DFT results

transition-state theory on r2SCAN+rVV10 predicts that the reaction AlMe3 → AlMe2* + Me* (AlMe3 = trimethylaluminium) at a full inhibitor layer of acetic acid (bound by AcOH → C2H3O2* + ½ H2; 7.6 per nm²) on bare Ru(0001) (1.57 nm² cell, gas at 10 Pa) (remark: not checked against measurements; from a constrained structure, not a true saddle; the final products' energy is unknown; the inhibitors move aside, over an unknown barrier; with estimated vibrations) has a lg(r_net / s⁻¹) per site, competing pathways excluded, T = 150 °C of -30.2, a lg(r_net / s⁻¹) per site, competing pathways excluded, T = 250 °C of -24.7 and a lg(r_net / s⁻¹) per site, competing pathways excluded, T = 350 °C of -20.9.